compound, space group, system, functional, result
ordered WTiSi1.5Ge0.5, "Pmm2, No. 25", "(010) biaxial strain, ε = +2%", DFT-PBEsol, mean atomic volume 15 Å^3/atom
SrPbTi2O6, "Pmm2, No. 25", -, DFT-PBEsol, G_VRH 74.65 GPa; Hill-averaged Young's modulus 187.4 GPa
TaSi5Ge6, "P-4m2, No. 115", at 6 gigapascals, GFN1-xTB (tight binding), density of states within about 0.4 eV of the Fermi energy 0.595 states/eV per atom
3R-molybdenum disulfide, "R3m, No. 160", at 0.5 gigapascals, DFT (LDA), wavenumber of the lowest-lying optical phonon at the Brillouin zone centre (negative if imaginary) 295.9 cm⁻¹
In4N3Cl3, -, ultrathin sheet, DFT-PBE, calculated minimum vertical band gap 0.821 eV
ZrSiC2, "P3m1, No. 156", -, PET-OMat-S+D3(BJ) (machine-learned potential), mean atomic volume 13 Å^3/atom
ordered Sr0.5Ba0.5TiO3, "P4/mmm, No. 123", -, AM05, mean atomic volume 12 Å^3/atom
Sn2GeTe3, P-3m1, -, optB88-vdW, calculated bandgap 0.4 eV
Hf3Nb3C4, "P3m1, No. 156", at 16 gigapascals, vdW-DF-cx, density of states within about 0.2 eV of the Fermi energy 0.526 states/eV per atom
LiCaCuAl, "F-43m, No. 216", -, SevenNet-l3i5 (machine-learned potential), wavenumber of the lowest-lying optical phonon at the Brillouin zone centre (negative if imaginary) 116.6 cm⁻¹
In5S5Cl, P21/m, +2.25% biaxial strain in the (001) plane, DFT-PBE, calculated bandgap 1.1 eV
InGa2TiSb4, "Pmm2, No. 25", -, DFT-PBEsol, magnetic moment 0.1 μB/atom